DFT results

compound & system & method & remark & log10 of the net rate per site in s⁻¹ at 150 °C, ignoring competing reactions & log10 of the net rate per site in s⁻¹ at 250 °C, ignoring competing reactions & log10 of the net rate per site in s⁻¹ at 350 °C, ignoring competing reactions \\
\hline
clean ruthenium (0001) surface & reaction HfCp2Me2 → Hf(C5H5)Me2* + C5H5* (HfCp2Me2 = bis(cyclopentadienyl)dimethylhafnium) at a full inhibitor layer of butanethiol (bound by BuSH → C4H9S* + ½ H2; 5.7 per nm²), lateral cell area 1.57 nm², under 10 Pa of gas & transition-state theory on optB88-vdW//r²SCAN+rVV10 & not checked against measurements; a surface atom is drawn up, over an unknown barrier; from a constrained structure, not a true saddle; the final products' energy is unknown; with estimated vibrations & -68.7 & -56.2 & -47.7 \\